Simulation summary

Q: What does LAK on r²SCAN geometries give for an O atom (bonded to 3 Ga; 1.96 Å from the defect) at an O vacancy holding one H (charge +1; as H on metal; the missing O was bonded to 3 Ga; nearest metals Ga at 1.7 Å, Ga at 2.1 Å, Ga at 2.3 Å, Ga at 3.3 Å and Ga at 3.3 Å) in amorphous Ga2O3 (remark: such values missed their lab check; a learned potential made the glass)?
A: The quadrupole coupling C_Q of ¹⁷O is 4.73 MHz.

Q: What does r2SCAN meta-GGA give for an O atom (neighbours Ga at 1.81 Å (which has 5 O), Zn at 1.87 Å (5 O), Zn at 2.01 Å (4 O); 3.03 Å from the defect) at an O vacancy holding one H (charge +1; as H on metal; the missing O was bonded to 3 Ga; nearest metals Ga at 1.8 Å, Ga at 1.8 Å, Ga at 3.3 Å, Ga at 3.4 Å and Ga at 3.4 Å) in amorphous In-Ga-Zn-O (In:Ga:Zn = 1:3:2) (remark: such values missed their lab check; a learned potential made the glass)?
A: The quadrupole coupling C_Q of ¹⁷O is -2.67 MHz and the field-gradient asymmetry η is 0.62.

Task: estimate the r2SCAN meta-GGA result for an O atom (bonded to 1 In, 2 Ga and 1 Zn; to 1 In, 1 Ga and 2 Zn without the defect; 3.98 Å from the defect) at an O vacancy (charge +2; the missing O was bonded to 2 In and 1 Ga; nearest metals In at 2.0 Å, Ga at 2.1 Å, Ga at 2.5 Å, In at 2.7 Å and Ga at 3.3 Å) in a-InGaZnO4 (cooling rate 3 K/ps) (remark: such values missed their lab check; a learned potential made the glass).
Answer: quadrupole coupling C_Q of ¹⁷O 2.93 MHz and field-gradient asymmetry η 0.82

Task: estimate the r2SCAN meta-GGA result for an O atom (bonded to 3 In and 1 Ga; to 2 In and 2 Ga without the defect; 3.59 Å from the defect) at an O vacancy holding one H (charge +1; as H on metal; the missing O was bonded to 2 In and 2 Ga; nearest metals Ga at 1.9 Å, In at 2.3 Å, Ga at 2.4 Å, In at 2.5 Å and Ga at 3.4 Å) in a-InGaO (In:Ga = 3:1) (remark: such values missed their lab check; a learned potential made the glass; the structure isn't a minimum in HSE06; includes a lasting rearrangement of the glass).
Answer: quadrupole coupling C_Q of ¹⁷O -3.09 MHz and field-gradient asymmetry η 0.03

Task: estimate the r2SCAN meta-GGA result for an O atom (bonded to 4 In; 2.97 Å from the defect) at interstitial H (charge -1; as a hydroxyl; nearest metals In at 2.5 Å, In at 2.6 Å, In at 2.7 Å, In at 2.9 Å and In at 3.0 Å) in amorphous In2O3 (remark: such values missed their lab check; a learned potential made the glass; it may ionize in a larger cell; metals trap two of the electrons, and in HSE06 such forms are almost never as stable as charge +1).
Answer: quadrupole coupling C_Q of ¹⁷O -1.32 MHz and field-gradient asymmetry η 0.72

Task: estimate the r2SCAN meta-GGA result for an O atom (bonded to 1 In and 2 Ga at 1.82 to 2.14 Å) (the higher in coupling of 2 such) in a-InGaO (In:Ga = 1:5) (defect-free, quenched sample 6) (remark: such values missed their lab check; a learned potential made the glass).
Answer: quadrupole coupling C_Q of ¹⁷O 6.27 MHz and field-gradient asymmetry η 0.30

Q: What does r2SCAN meta-GGA give for an O atom (bonded to 2 Ga and 1 Zn at 1.85 to 1.88 Å) (the higher in coupling of 2 such) in amorphous Ga-Zn oxide (Ga:Zn = 2:1) (defect-free, quenched sample 8) (remark: such values missed their lab check; a learned potential made the glass)?
A: The quadrupole coupling C_Q of ¹⁷O is 5.47 MHz and the field-gradient asymmetry η is 0.43.

Q: What does LAK on r²SCAN geometries give for an O atom (bonded to 3 In and 1 Zn; 2.86 Å from the defect) at interstitial H (charge +1; as a hydroxyl; nearest metals Zn at 2.3 Å, Zn at 2.4 Å, Zn at 2.6 Å, Zn at 2.6 Å and Zn at 2.6 Å) in a-InZnO (In:Zn = 1:2) (remark: such values missed their lab check; a learned potential made the glass; the sign means little, as η is near 1)?
A: The quadrupole coupling C_Q of ¹⁷O is -2.17 MHz.

Q: What does HSE06 on r²SCAN geometries give for an O atom (bonded to 1 In and 2 Ga; 3.95 Å from the defect) at an O vacancy holding one H (charge -1; as H on metal; the missing O was bonded to 2 In and 2 Ga; nearest metals In at 1.6 Å, In at 2.1 Å, Ga at 2.2 Å, Ga at 2.3 Å and Zn at 3.4 Å) in amorphous In-Ga-Zn-O (In:Ga:Zn = 2:3:1) (remark: such values missed their lab check; a learned potential made the glass; metals trap two of the electrons, and in HSE06 such forms are almost never as stable as charge +1)?
A: The quadrupole coupling C_Q of ¹⁷O is 6.10 MHz.

Q: What does LAK on r²SCAN geometries give for an O atom (bonded to 4 Zn; 3.22 Å from the defect) at interstitial H (charge -1; as H on metal; nearest metals In at 1.8 Å, Zn at 2.7 Å, In at 2.8 Å, Zn at 2.9 Å and Zn at 2.9 Å) in a-InZnO (In:Zn = 1:5) (remark: such values missed their lab check; a learned potential made the glass; usually not the lowest form at this charge; includes a lasting rearrangement of the glass)?
A: The quadrupole coupling C_Q of ¹⁷O is 0.69 MHz.

Task: estimate the r2SCAN meta-GGA result for an O atom (bonded to 3 Ga; 2.75 Å from the defect) at an O vacancy holding one H (charge +1; as H on metal; the missing O was bonded to 3 Ga; nearest metals Ga at 1.6 Å, Ga at 1.9 Å, Ga at 3.0 Å, Ga at 3.2 Å and Ga at 3.6 Å) in amorphous Ga-Zn oxide (Ga:Zn = 5:1) (remark: such values missed their lab check; a learned potential made the glass; includes a lasting rearrangement of the glass).
Answer: quadrupole coupling C_Q of ¹⁷O 5.08 MHz and field-gradient asymmetry η 0.66

Q: What does LAK on r²SCAN geometries give for an O atom (bonded to 1 Ga and 3 Zn; 3.84 Å from the defect) at interstitial H (charge +1; as a hydroxyl; nearest metals Ga at 2.2 Å, Ga at 2.4 Å, Zn at 2.5 Å, Zn at 2.7 Å and Zn at 2.9 Å) in a-GaZnO (Ga:Zn = 1:2) (remark: such values missed their lab check; a learned potential made the glass)?
A: The quadrupole coupling C_Q of ¹⁷O is -1.97 MHz.

Task: estimate the r2SCAN meta-GGA result for an O atom (bonded to 1 Ga and 3 Zn; 3.45 Å from the defect) at interstitial H (charge -1; as H on metal; nearest metals Zn at 1.7 Å, Ga at 1.7 Å, Zn at 2.5 Å, Zn at 2.9 Å and Zn at 3.1 Å) in amorphous In-Ga-Zn-O (In:Ga:Zn = 1:3:6) (remark: such values missed their lab check; a learned potential made the glass; usually not the lowest form at this charge).
Answer: quadrupole coupling C_Q of ¹⁷O 2.67 MHz and field-gradient asymmetry η 0.66

Q: What does LAK on r²SCAN geometries give for an O atom (bonded to 1 In and 2 Ga; 1.80 Å from the defect) at interstitial H (charge +1; as a hydroxyl; nearest metals Ga at 2.6 Å, Ga at 2.6 Å, Ga at 2.7 Å, Ga at 3.1 Å and In at 3.3 Å) in a-InGaO (In:Ga = 1:2) (remark: such values missed their lab check; a learned potential made the glass; includes a lasting rearrangement of the glass)?
A: The quadrupole coupling C_Q of ¹⁷O is -3.79 MHz.

Task: estimate the HSE06 on r²SCAN geometries result for an O atom (bonded to 1 In and 2 Ga; 2.97 Å from the defect) at interstitial H (charge -1; as a hydroxyl; nearest metals Ga at 2.5 Å, In at 2.7 Å, In at 2.9 Å, In at 2.9 Å and In at 3.0 Å) in amorphous In-Ga-Zn oxide (In:Ga:Zn = 3:2:1) (remark: such values missed their lab check; a learned potential made the glass; it may ionize in a larger cell; metals trap two of the electrons, and in HSE06 such forms are almost never as stable as charge +1; includes a lasting rearrangement of the glass).
Answer: quadrupole coupling C_Q of ¹⁷O 4.26 MHz

Task: estimate the HSE06 on r²SCAN geometries result for an O atom (bonded to 1 In, 2 Ga and 1 Zn; 3.30 Å from the defect) at interstitial H (charge +1; as a hydroxyl; nearest metals Zn at 2.4 Å, Ga at 2.6 Å, In at 2.7 Å, Ga at 2.9 Å and Ga at 3.3 Å) in amorphous In-Ga-Zn-O (In:Ga:Zn = 1:4:1) (remark: such values missed their lab check; a learned potential made the glass).
Answer: quadrupole coupling C_Q of ¹⁷O 1.86 MHz

Task: estimate the HSE06 on r²SCAN geometries result for an O atom (bonded to 2 In and 1 Ga at 1.81 to 2.10 Å) in amorphous In-Ga-Zn oxide (In:Ga:Zn = 3:1:1) (defect-free, quenched sample 8) (remark: such values missed their lab check; a learned potential made the glass).
Answer: quadrupole coupling C_Q of ¹⁷O 6.39 MHz

Task: estimate the HSE06 on r²SCAN geometries result for an O atom (bonded to 3 In at 2.07 to 2.08 Å) in a-InZnO (In:Zn = 2:1) (defect-free, quenched sample 5) (remark: such values missed their lab check; a learned potential made the glass).
Answer: quadrupole coupling C_Q of ¹⁷O 3.67 MHz

Task: estimate the LAK on r²SCAN geometries result for an O atom (bonded to 4 In; 2.46 Å from the defect) at interstitial H (charge -1; as H on metal; nearest metals In at 1.8 Å, In at 2.3 Å, In at 2.5 Å, In at 3.1 Å and In at 3.1 Å) in a-InZnO (In:Zn = 5:1) (remark: such values missed their lab check; a learned potential made the glass; usually not the lowest form at this charge; includes a lasting rearrangement of the glass).
Answer: quadrupole coupling C_Q of ¹⁷O 3.83 MHz

Task: estimate the LAK on r²SCAN geometries result for an O atom (bonded to 1 In and 2 Zn; 4.00 Å from the defect) at an O vacancy with one H 3.6 Å away (charge -1; as H on metal; the missing O was bonded to 1 In, 2 Ga and 1 Zn; the metals nearest to the vacant site are Ga at 1.3 Å, In at 1.7 Å, Zn at 2.7 Å, Ga at 3.1 Å and Zn at 3.3 Å) in amorphous In-Ga-Zn-O (In:Ga:Zn = 2:1:3) (remark: such values missed their lab check; a learned potential made the glass; metals trap two of the electrons, and in HSE06 such forms are almost never as stable as charge +1).
Answer: quadrupole coupling C_Q of ¹⁷O 4.80 MHz

Q: What does HSE06 on r²SCAN geometries give for an O atom (bonded to 1 Ga and 2 Zn; 3.52 Å from the defect) at an O vacancy (charge +2; the missing O was bonded to 1 Ga and 3 Zn; nearest metals Ga at 2.1 Å, Zn at 2.2 Å, Zn at 2.3 Å, Zn at 2.4 Å and Zn at 3.7 Å) in a-GaZnO (Ga:Zn = 1:1) (remark: such values missed their lab check; a learned potential made the glass)?
A: The quadrupole coupling C_Q of ¹⁷O is 5.70 MHz.

Q: What does r2SCAN meta-GGA give for an O atom (bonded to 1 In and 3 Ga; 2.68 Å from the defect) at an O vacancy holding two H (charge 0; as two H on metals; the missing O was bonded to 1 In and 2 Ga; nearest metals Ga at 2.0 Å, Ga at 2.1 Å, In at 2.4 Å, In at 2.9 Å and Ga at 3.6 Å) in a-InGaO (In:Ga = 2:1) (remark: such values missed their lab check; a learned potential made the glass)?
A: The quadrupole coupling C_Q of ¹⁷O is 2.22 MHz and the field-gradient asymmetry η is 0.41.

Q: What does HSE06 on r²SCAN geometries give for an O atom (bonded to 3 In and 1 Zn; 3.18 Å from the defect) at an O vacancy holding one H (charge +1; as H on metal; the missing O was bonded to 3 In; nearest metals In at 2.1 Å, In at 2.3 Å, In at 2.5 Å, Zn at 3.4 Å and In at 3.5 Å) in amorphous In-Ga-Zn oxide (In:Ga:Zn = 5:1:6) (remark: such values missed their lab check; a learned potential made the glass)?
A: The quadrupole coupling C_Q of ¹⁷O is 3.43 MHz.

Task: estimate the HSE06 on r²SCAN geometries result for an O atom (bonded to 4 In; 3.62 Å from the defect) at an O vacancy holding one H (charge +1; as H on metal; the missing O was bonded to 2 In and 2 Zn; nearest metals In at 1.9 Å, Zn at 2.0 Å, Zn at 2.4 Å, In at 2.6 Å and Ga at 3.5 Å) in amorphous In-Ga-Zn-O (In:Ga:Zn = 5:1:3) (remark: such values missed their lab check; a learned potential made the glass).
Answer: quadrupole coupling C_Q of ¹⁷O 3.77 MHz